formula; symmetry; system; functional; average outward relaxation of the first-neighbor shell around the defect [Å]; maximum host-atom displacement Δr_max [Å]
YScGe2O7; C2; neutral Sc-on-Ge antisite, 33-atom cell; hybrid DFT (HSE06); 0.192; 0.772
Ba3Nb4O12; Im-3m; neutral O vacancy, 38-atom cell; DFT (r2SCAN); 0.043; 0.045
rock-salt scandium nitride; -; neutral scandium-site vacancy, 32-atom supercell; DFT (PBEsol); 0.124; 0.124
MoSnW; No. 139; neutral tungsten-site vacancy, 30-atom supercell; DFT (r2SCAN); -0.036; 0.076
YAg5Al7; C2; neutral Ag vacancy (next to 4 Ag and 6 Al), 26-atom cell; DFT (r2SCAN); -0.074; 0.180
Cu6InSi; No. 25; neutral indium-site vacancy, 32-atom supercell; DFT (r2SCAN); -0.089; 0.179
LaP2Pt2Sr; No. 194; neutral phosphorus on the platinum site, 36-atom supercell; DFT (r2SCAN); 0.126; 0.133
MoTe8V2W; No. 156; neutral tellurium-site vacancy (site 7 of 8), 48-atom supercell; r2SCAN+rVV10; 0.441; 1.700